Computed values

| crystal | symmetry | case | method | electron affinity [eV] |
|---|---|---|---|---|
| WP₃O₉ | Cc | (101̄)-oriented surface, top layer O, then O, O and W, from the bulk band edges | r²SCAN+U | 4.28 |